With r²SCAN, we obtain for Sc4Zr2Cu8Be12Zn3(001) surface (space group C2/m, #12) a surface energy γ of 1.9 J m-2.
Calculations on Ti4IrB3C2(0001) surface (space group P-3m1, #164) with r²SCAN yield a surface energy γ of 1.3 J m-2.